Computed values

Within PBE0-D3(BJ)//ωB97X-D3(BJ), the gas-phase dissociative electron attachment e⁻ + SnCp → Sn⁻ + Cp (remark: not checked against measurements) is found to have a reaction threshold energy from thermochemistry at 0 K of 1.15 eV.

the electron-induced breakup of a free SiH3(CF3) molecule into structurally rearranged SiH2(CF3)⁺, a neutral hydrogen atom and 2 outgoing electrons was studied in PBE0-D3(BJ)//ωB97X-D3(BJ) (remark: not checked against measurements), where its reaction threshold energy from thermochemistry at 0 K equals 10.64 eV.

Within PBE0-D3(BJ)//ωB97X-D3(BJ), the gas-phase dissociative ionization e⁻ + GaH2(SMe) → GaH(SMe)⁺ + H + 2 e⁻ (remark: not checked against measurements) is found to have a reaction threshold energy from thermochemistry at 0 K of 10.10 eV.

the gas-phase dissociative ionization e⁻ + SiMe3(NEt2) → SiMe3 + NEt2⁺ (rearranged) + 2 e⁻ was studied in ωB97M-V//ωB97X-D3(BJ) (remark: not checked against measurements), where its reaction threshold energy from thermochemistry at 0 K equals 9.20 eV.

Within PBE0-D3(BJ)//ωB97X-D3(BJ), the gas-phase dissociative electron attachment e⁻ + HNEtMe → NEtMe⁻ + H (parent molecule: ethylmethylamine) (remark: not checked against measurements) is found to have a reaction threshold energy from thermochemistry at 0 K of 3.28 eV.

Within ωB97M-V//ωB97X-D3(BJ), the MoF3⁺ + F + 2e⁻ channel in electron ionization of gaseous MoF4 (remark: not checked against measurements) is found to have a reaction threshold energy from thermochemistry at 0 K of 14.03 eV.

the gas-phase dissociative electron attachment e⁻ + ZrCl3(OiPr) → ZrCl2(OiPr) + Cl⁻ was studied in r2SCAN-D4//ωB97X-D3(BJ) (remark: not checked against measurements), where its reaction threshold energy from thermochemistry at 0 K equals 1.47 eV.

Within B2GP-PLYP-D3(BJ)//ωB97X-D3(BJ), the gas-phase dissociative electron attachment e⁻ + Nb(vinyl)F4 → NbF4⁻ + C2H3 (remark: not checked against measurements) is found to have a reaction threshold energy from thermochemistry at 0 K of 1.21 eV.

Within B2GP-PLYP-D3(BJ)//ωB97X-D3(BJ), electron ionization of gaseous AsF with loss of a neutral fluorine atom to leave As⁺ + 2e⁻ (remark: not checked against measurements; an atom's spin-orbit lowering may be too small) is found to have a reaction threshold energy from thermochemistry at 0 K of 13.85 eV.

Within ωB97M-V//ωB97X-D3(BJ), the gas-phase dissociative ionization e⁻ + nBu → nPr⁺ (rearranged) + CH2 + 2 e⁻ (parent molecule: butyl radical) (remark: not checked against measurements) is found to have a reaction threshold energy from thermochemistry at 0 K of 11.29 eV.

Within B2GP-PLYP-D3(BJ)//ωB97X-D3(BJ), dissociative electron ionisation of an isolated IrI(CO)2 molecule giving neutral Ir(CO)2, I⁺ and 2 outgoing electrons (remark: not checked against measurements; includes a large, rough spin-orbit shift) is found to have a reaction threshold energy from thermochemistry at 0 K of 13.22 eV.

the gas-phase dissociative ionization e⁻ + C3F3 → CF2C⁺ + CF + 2 e⁻ (parent molecule: trifluoropropargyl radical) was studied in B2GP-PLYP-D3(BJ)//ωB97X-D3(BJ) (remark: not checked against measurements), where its reaction threshold energy from thermochemistry at 0 K equals 16.08 eV.

Within B2GP-PLYP-D3(BJ)//ωB97X-D3(BJ), the electron-induced cleavage of a free SnF(OH) molecule into neutral SnF, the OH⁺ fragment ion and 2 outgoing electrons (remark: not checked against measurements) is found to have a reaction threshold energy from thermochemistry at 0 K of 17.05 eV.

the gas-phase dissociative electron attachment e⁻ + AlMe2(O2CH) → AlMe(O2CH)⁻ (rearranged) + CH3 was studied in B2GP-PLYP-D3(BJ)//ωB97X-D3(BJ) (remark: not checked against measurements), where its reaction threshold energy from thermochemistry at 0 K equals 2.54 eV.

Within CCSD(T)//ωB97X-D3(BJ), the gas-phase dissociative electron attachment e⁻ + WCp → W + Cp⁻ (remark: not checked against measurements; some of this molecule's thresholds have a large triples correction; a ground state's spin is unsure; a structure keeps a stray imaginary mode) is found to have a reaction threshold energy from thermochemistry at 0 K of 1.62 eV.

Within B2GP-PLYP-D3(BJ)//ωB97X-D3(BJ), the gas-phase dissociative ionization e⁻ + SiF3(SH) → SiF2(SH)⁺ + F + 2 e⁻ (remark: not checked against measurements) is found to have a reaction threshold energy from thermochemistry at 0 K of 14.67 eV.